Calculated properties

formula	system	functional	remark	result
amorphous Zr2Al2O7	reaction Zr-O + HF → Zr-F + H-O of one molecule with one Zr-O bond, lowest found in a search over such bonds	r2SCAN on r2SCAN+rVV10 geometries	the same calculation in r2SCAN+rVV10 missed its lab check on reaction energies; a learned potential made the glass; the search is unsure in glasses with a metal	overall reaction energy from the free gas molecule and guest-free glass to the product (negative if downhill) -1.32 eV
Ta-for-Cu substitution at the (101)[010] symmetric tilt grain boundary in the θ phase CuAl₂	solute coverage of one atom per 0.92 nm²	RPBE	not checked against measurements; a lower structure of the clean boundary exists; the solute relaxes over 1 Å off that site	energy change on moving the solute from a substitutional site in bulk CuAl₂ to the most stable segregation site -0.41 eV